Simulation summary

## Al2LaPd4 (space group I4/mmm)
DFT-PBEsol results
C33: 225.3 GPa
C44: 33.34 GPa
largest normal-mode wavenumber at the simulation cell's Brillouin-zone center: 379.7 1/cm
Poisson's ratio ν_H in the Hill approximation: 0.380
longitudinal sound velocity v_l (polycrystalline): 4.615 km/s
transverse acoustic velocity v_T in polycrystalline form: 2.029 km/s

## HfZrAg2 (space group P4mm)
HSE12 results
C33: 151.8 GPa
C44: 75.32 GPa
Poisson's ratio ν_H in the Hill approximation: 0.293

## ordered Hf2.5Ti0.5Rh2 (space group P4/mmm)
DFT-PBEsol results
C33: 241.1 GPa
C44: 61.79 GPa
Poisson's ratio ν_H in the Hill approximation: 0.359
longitudinal sound velocity v_l (polycrystalline): 4.327 km/s
transverse acoustic velocity v_T in polycrystalline form: 2.029 km/s
Debye temperature from elastic constants: 263.3 K

## CoPd3Se6 (space group R-3)
hybrid DFT (HSE06) results
C33: 62.30 GPa
C44: 8.54 GPa
Poisson's ratio ν_H in the Hill approximation: 0.393
longitudinal sound velocity v_l (polycrystalline): 3.365 km/s
transverse acoustic velocity v_T in polycrystalline form: 1.414 km/s
Debye temperature from elastic constants: 176.3 K